Computed values

Ru<sub>6</sub>NbTa<sub>3</sub>La<sub>2</sub> [I4mm, tetragonal] was studied in DFT-PBEsol (remark: doubtful: the cell and its end members may not have kept one structure), where its E<sub>mix</sub> (ref. LaNb<sub>2</sub>Ru<sub>3</sub> and LaTa<sub>2</sub>Ru<sub>3</sub>, both P4/mmm) equals -0.615 meV atom⁻¹.

Within r2SCAN+SOC, Ru<sub>3</sub>NbTaLa [I4/mmm, tetragonal] (remark: doubtful: the cell and its end members may not have kept one structure) is found to have an E<sub>mix</sub> (ref. LaNb<sub>2</sub>Ru<sub>3</sub> and LaTa<sub>2</sub>Ru<sub>3</sub>, both P4/mmm) of 0.946 meV atom⁻¹.